Computed values

DFT-LDA predicts that P42/nmc-phase HfO2 with 6.25% La and 6.25% Y cation substitution, compensated by vacancies on 3.12% of the O sites (0 GPa, Hf28La2Y2O62 quasirandom supercell, single configuration) (remark: the same calculation in r2SCAN+rVV10 missed its lab check; the tetragonal cell is distorted, and is tetragonal only on average) has a ⟨ε^S⟩, static relative permittivity of 34.9, a smallest principal value of εr^S (static) of 22.6, a middle principal static relative permittivity at fixed strain of 34.4 and an ε_max^S (static, largest principal value) of 47.6.